Simulation summary

amorphous phase of AlN, reaction Al-N + HF → Al-F + H-N of one molecule with one Al-N bond, at one 2.09 Å bond chosen for a low-lying TS, where the attacked Al has 4 N neighbors and the leaving N has 4 Al, at 107°, 107° and 130° to the bond
functional: r2SCAN+rVV10
remark: this method missed its lab check on reaction energies; a learned potential made the glass; other bonds change too; the search is unsure in glasses with a metal; the molecule falls apart with no barrier
reaction energy relative to the gas-phase molecule and the pristine glass (negative = exothermic): -2.20 eV

the reaction Ru(C2H5)Cp(CO)* → Ru(C2H5)(CO)* + (Cp)* on Ru(10-11)
functional: rev-vdW-DF2
remark: this method puts whole depositions too far uphill; a bond is so stretched that an adsorbate may be little more than its pieces
reaction energy for separately adsorbed reactants and products: -0.43 eV

amorphous TiO2 with 4.1 OH per nm², reaction O-[C6H11]* + MoCl5 → O-MoCl4* + [C6H11]Cl at a full inhibitor layer of 3-hexyne (bound by hexyne + H* → C6H11*; 2.7 per nm²), less one molecule per cell,, 1.46 nm² cell
functional: r2SCAN+rVV10
remark: not checked against measurements; one patch of a glass that a learned potential made; the separated products may be too high
net reaction energy with reactants and products at infinite separation: -0.62 eV

Ti(NH3)I* → Ti(NH2)(HI)* on N/Ti-terminated TiN(100)
functional: r2SCAN+rVV10//rev-vdW-DF2
remark: this method puts whole depositions too far uphill
reaction energy for separately adsorbed reactants and products: 1.44 eV

CH3CCC(CH3)O* → CH3CCCCH3* + O* on Al/Ni-terminated NiAl(110)
functional: r2SCAN+rVV10//rev-vdW-DF2
remark: not checked against measurements
reaction energy for separately adsorbed reactants and products: -0.34 eV

WOF(a) → WF(a) + O(a) on the Si-terminated (112) face of the tetragonal polymorph of WSi2
functional: RPBE//rev-vdW-DF2
remark: this method puts whole depositions too far uphill; the surface itself rearranges
reaction energy for separately adsorbed reactants and products: 0.10 eV

hydroxylated α-Al2O3(0001), with 15.3 bridging OH per nm², reaction O-H* + O-SiH2I* → (O)2SiH2* + HI (later ligand exchange; following O-H* + SiH2I2 → O-SiH2I* + HI; the grafted Si is bonded to one O of the surface), 1.37 nm² cell
functional: ωB97M-V//r2SCAN+rVV10
remark: not checked against measurements
reaction energy including product desorption, at the best site found: 0.56 eV

SiI3 loss from the ring (cyclo[CH(SiI3)CHCHCHCH]* → (Cp)* + SiI3*) on the Si-terminated (011) face of IrSi with axes b < a < c
functional: optB88-vdW//rev-vdW-DF2
remark: not checked against measurements
reaction energy for separately adsorbed reactants and products: -0.96 eV